First-principles data

CuO4Sr2 (space group I4/mmm, #139), uniaxial strain ε = +3% along [001] | rSCAN (remark: doubtful) | near-Fermi-level density of states (DOS, window half-width ≈ 0.2 eV): 0.268 states/eV per atom
O6Pb2TaTi (space group P4/mmm, #123), uniaxial strain ε = +1.6% along [110] | DFT-PBE | near-Fermi-level density of states (DOS, window half-width ≈ 0.2 eV): 0.311 states/eV per atom | spin polarization near the Fermi level: 23.67 % | strain energy per atom: 1.434 meV per atom | uniaxial stress (tension positive): 2.394 GPa
Sr2TiMnO6 (space group P4/mmm) | DFT-PBE (remark: not the ground state; doubtful) | near-Fermi-level density of states (DOS, window half-width ≈ 0.2 eV): 0.054 states/eV per atom | spin polarization near the Fermi level: 99.31 %
Ga2SbCl (space group P-6m2) | DFT-PBE | near-Fermi-level density of states (DOS, window half-width ≈ 0.2 eV): 0.238 states/eV per atom
SnSi7 (space group Amm2), on the lattice of GeSi7 | GFN1-xTB (tight binding) | near-Fermi-level density of states (DOS, window half-width ≈ 0.2 eV): 0.035 states/eV per atom | VRH shear modulus G: 37.60 GPa | Young's modulus (Voigt–Reuss–Hill average): 99.86 GPa | Poisson's ratio (Hill): 0.328 | longitudinal wave velocity of the polycrystalline aggregate: 7.069 km s⁻¹ | shear sound speed (polycrystalline): 3.576 km s⁻¹
AsBInSb (space group P3m1, #156) | DFT-PBE | near-Fermi-level density of states (DOS, window half-width ≈ 0.2 eV): 0.406 states/eV per atom | average band velocity magnitude at EF: 7.519 10⁵ m/s
PbSe6Sn2Sr (space group P4/mmm, #123), lattice fixed to that of BaPbSn2Se6 | DFT (LDA) | near-Fermi-level density of states (DOS, window half-width ≈ 0.2 eV): 0.436 states/eV per atom
C4Co4SrY (space group F222, #22) | DFT-PBEsol | near-Fermi-level density of states (DOS, window half-width ≈ 0.2 eV): 0.687 states/eV per atom
L12 Ag3Mg, +1% (001) biaxial strain | DFT-PBEsol | near-Fermi-level density of states (DOS, window half-width ≈ 0.2 eV): 0.287 states/eV per atom | average band velocity magnitude at EF: 12.37 10⁵ m/s | strain energy per atom: 1.379 meV per atom | average in-plane stress (σxx + σyy)/2 (tensile > 0): 1.099 GPa
Ag5CuSn2 (space group Pm, #6), +1.6% (001) biaxial strain | DFT-PBEsol | near-Fermi-level density of states (DOS, window half-width ≈ 0.2 eV): 0.279 states/eV per atom | strain energy per atom: 2.795 meV per atom | average in-plane stress (σxx + σyy)/2 (tensile > 0): 1.567 GPa
CoCuSn2 (space group P-3m1, #164), -2.4% (11-20) biaxial strain | DFT-PBE | near-Fermi-level density of states (DOS, window half-width ≈ 0.2 eV): 0.605 states/eV per atom | average band velocity magnitude at EF: 5.733 10⁵ m/s | strain energy per atom: 9.450 meV per atom | average in-plane stress (σxx + σyy)/2 (tensile > 0): -3.678 GPa
MoRu (space group P-6m2, #187), (0001)-plane biaxial strain: +2.4%, cell clamped out of plane | r2SCAN+SOC | near-Fermi-level density of states (DOS, window half-width ≈ 0.2 eV): 0.968 states/eV per atom | average band velocity magnitude at EF: 4.650 10⁵ m/s | strain energy per atom: 34.06 meV per atom | average in-plane stress (σxx + σyy)/2 (tensile > 0): 14.80 GPa
Ag2Zn (space group I4/mmm, #139) | DFT-PBEsol | near-Fermi-level density of states (DOS, window half-width ≈ 0.2 eV): 0.290 states/eV per atom | average band velocity magnitude at EF: 11.41 10⁵ m/s
Ge3C (space group P3m1) | DFT (LDA) | near-Fermi-level density of states (DOS, window half-width ≈ 0.2 eV): 0.198 states/eV per atom
Al3NPSb (space group P3m1, #156), uniaxial strain ε = -1.5% along [11-20] | TPSS | near-Fermi-level density of states (DOS, window half-width ≈ 0.2 eV): 0.250 states/eV per atom | strain energy per atom: 0.690 meV per atom | uniaxial stress (tension positive): -0.840 GPa
Al2Au2Th (space group P4/nmm, #129), +1.5% (110) biaxial strain | optB86b-vdW | near-Fermi-level density of states (DOS, window half-width ≈ 0.2 eV): 0.418 states/eV per atom | strain energy per atom: 5.332 meV per atom | average in-plane stress (σxx + σyy)/2 (tensile > 0): 2.766 GPa